First-principles data

| crystal | space group | method | optical dielectric constant (AMSET input) |
|---|---|---|---|
| Sn3Te2Se | No. 62 | perturbation theory (r2SCAN) | 18.4 |